DFT results

* α-cristobalite SiO₂(101) surface with 4.9 single silanol groups per nm², band of the O-H stretch of hydrogen-bonded OH bonded to Si (the higher in wavenumber of 2 such; one mode per cell) at the reacting site after the step O-SiMe3* + ZrCp(NMe2)3 → O-Zr(C5H5)(NMe2)2* + SiMe3(NMe2) (earlier: SiMe3(NMe2) binds at O-H and loses NMe2 as HNMe2), 1.6 nm² surface cell: rev-vdW-DF2 (remark: not checked against measurements; the product may have lower forms) IR intensity per cell with the field normal to the surface 17 km/mol